First-principles data

With B3LYP-D4/C-PCM with no outer waters, we obtain for aqueous [Cu(H2PO4)2(H2O)]⁻ (trigonal planar, singlet, ligand bound by 2 phosphoryl O, protonated at phosphoryl O ×4; ligand, in any protonation state: phosphate) a minimum Cu–O_phosphoryl distance of 1.993 angstrom, a longest Cu–O bond to the ligand's phosphoryl groups of 2.001 angstrom and a Cu–O(H2O) bond length of 2.131 angstrom.